Crystal, Case, Method, Remark, QCC C_Q for In-115 [MHz]
reduced-density amorphous InGaZnO4 (ρ = 4.75 g cm⁻³), "In atom (bonded to 5 O; 2.99 Å from the defect) at interstitial H (charge -1; as H on metal; nearest metals In at 1.7 Å, In at 3.0 Å, Ga at 3.2 Å, In at 3.3 Å and Zn at 3.6 Å)", LAK on r²SCAN geometries, "such values missed their lab check, which had only other elements; a learned potential made the glass; usually not the lowest form at this charge", -292